trigonal Ag2BaC2O6 (No. 147) by r2SCAN + spin-orbit coupling -> valence-band spin-splitting energy 0.00 meV, valence-band linear Rashba/Dresselhaus spin-splitting coefficient 0.00 eV Å, energy separation of the spin-split conduction bands 0.00 meV, spin-splitting coefficient αCB 0.00 eV Å
Ba2InTaO6 (Fm-3m) by r2SCAN + spin-orbit coupling -> valence-band spin-splitting energy 0.00 meV, valence-band linear Rashba/Dresselhaus spin-splitting coefficient 0.00 eV Å, energy separation of the spin-split conduction bands 0.00 meV, spin-splitting coefficient αCB 0.00 eV Å
monoclinic O6PdSr2Te (No. 12) by r2SCAN + spin-orbit coupling -> valence-band spin-splitting energy 0.00 meV, valence-band linear Rashba/Dresselhaus spin-splitting coefficient 0.00 eV Å, energy separation of the spin-split conduction bands 0.00 meV, spin-splitting coefficient αCB 0.00 eV Å
monoclinic O6PaRb3Sr2 (No. 12) by r2SCAN + spin-orbit coupling -> valence-band spin-splitting energy 0.00 meV, valence-band linear Rashba/Dresselhaus spin-splitting coefficient 0.00 eV Å, energy separation of the spin-split conduction bands 0.00 meV, spin-splitting coefficient αCB 0.00 eV Å